Simulation summary

We ran HSE06-D3(BJ)//r²SCAN+rVV10 on the reaction O-H* + Sn(tBu)(NMe2)3 → O-Sn(tBu)(NMe2)2* + HNMe2 (first ligand exchange) on a-InGaZnO4 surface with an areal OH density of 6.9 × 10¹⁴ cm⁻² (1.16 nm² cell) (remark: one patch of a glass that a learned potential made) and found that its position of the reacted slab's lowest empty electronic state relative to E_vac after release of any product gas is -2.79 eV.
When an extra Rh atom in amorphous Ta3N5 (charge -1, Fermi level at mid-gap, mean over cells' lowest sites) is calculated with r²SCAN (remark: not checked against measurements; a learned potential made the glass; charge or spin leaves the guest in some cells), the dissolution energy relative to bulk Rh is 0.83 eV and the solution energy referenced to the isolated Rh atom is -4.57 eV.
We ran r²SCAN on C(B)-Vac(B) in h-boron nitride (at the measured lattice, charge -2, C1 symmetry, atom: the defect's C, with 3 N as neighbours) and found that its Einstein frequency along the stiffest axis (all other atoms fixed) is 1309 cm^-1, its ν̃_E (intermediate-stiffness axis, all other atoms fixed) is 1020 cm^-1 and its single-atom vibrational frequency in the softest direction with all other atoms frozen is 686 cm^-1.
When the reaction AlCl2I* → AlClI* + Cl* on Al-terminated D023-ZrAl3(110) is calculated with harmonic transition-state theory on RPBE//rev-vdW-DF2, the log10 of the forward rate constant in s⁻¹ at 200 °C is 11.9, the log10 of the forward rate constant in s⁻¹ at 300 °C is 12.1, the log10 of the forward rate constant in s⁻¹ at 400 °C is 12.2, the log10 of the backward rate constant in site⁻¹ s⁻¹ at 300 °C and unit coverages is 10.4 and the base-10 logarithm of the reactive sticking coefficient at 300 °C is 0.0.